* the gas-phase dissociative ionization e⁻ + AsHBr2 → AsBr2 + H⁺ + 2 e⁻: CCSD(T)//ωB97X-D3(BJ) (remark: not checked against measurements) minimum energy thermochemically required for the reaction at 0 K 16.36 eV